DFT results

| crystal | system | method | calculated gap between the filled and empty levels at Γ [eV] |
|---|---|---|---|
| free-standing monolayer h-BN with a four-atom hole (one N and its three neighbours) whose 6 rim atoms are replaced by O | in a periodic sheet of 68 atoms | HSE06-D3(BJ) on r2SCAN+rVV10 geometries | 5.85 |